Ti₂CaBaO₆ (P4/mmm) | PBEsol+U (remark: doubtful: it includes the strain energy of another functional's geometry) | energy of mixing ΔE_mix (reference states: BaTiO₃ and CaTiO₃, both in space group Pm-3m): 9.331 meV atom⁻¹